Computed values

KZnAs [P4/nmm] | r²SCAN | density 4.10 g/cm³ | energy above competing phases 41 meV/atom | cohesive energy 2.30 eV/atom
NiLa3Si3 [No. 44] | r²SCAN | density 5.63 g/cm³ | energy above competing phases 27 meV/atom | cohesive energy 5.12 eV/atom | states at Fermi level 0.63 per eV per atom
FeCo8 [I4/mmm] | r2SCAN+rVV10 | density 8.86 g/cm³ | energy above competing phases 1 meV/atom | cohesive energy 5.03 eV/atom | states at Fermi level 0.82 per eV per atom
gittinsite (ZrCaSi2O7) | PBEsol | density 3.65 g/cm³ | energy above competing phases 12 meV/atom [lab value: density 3.624 g/cm³ (gittinsite, calculated from cell, X-ray)]
Zn4CdS5 [No. 160] | r2SCAN+rVV10 | density 4.35 g/cm³ | energy above competing phases 21 meV/atom | cohesive energy 3.26 eV/atom
Ti2VO4 [Imma] | r2SCAN+U | density 4.54 g/cm³ | energy above competing phases 89 meV/atom
half-Heusler SnPtTi | r2SCAN+rVV10 | density 10.22 g/cm³ | energy above competing phases -245 meV/atom | cohesive energy 5.73 eV/atom
Nb3SiN [No. 63] | r2SCANh | density 7.62 g/cm³ | energy above competing phases 37 meV/atom
A15 V3Si [Pm-3n] | r²SCAN | density 5.87 g/cm³ | energy above competing phases -38 meV/atom | cohesive energy 5.18 eV/atom | states at Fermi level 1.21 per eV per atom [lab value: density 5.67 g/cm³ (X-ray)]
AlHf2N MAX phase | r²SCAN | density 10.57 g/cm³ | cohesive energy 6.45 eV/atom | states at Fermi level 0.319 per eV per atom
Y3Al [Pm-3m] | r²SCAN | density 4.43 g/cm³ | energy above competing phases 64 meV/atom | cohesive energy 4.18 eV/atom | states at Fermi level 0.79 per eV per atom
ZrTe2S [No. 11] | rev-vdW-DF2 | density 5.78 g/cm³ | energy above competing phases 57 meV/atom | states at Fermi level 0.37 per eV per atom